Simulation summary

Formula; Symmetry; Method; Orientationally averaged effective hole mass (harmonic average) [m₀]
Cd₄Mg₂SeTe₅; Cm; N12; 0.234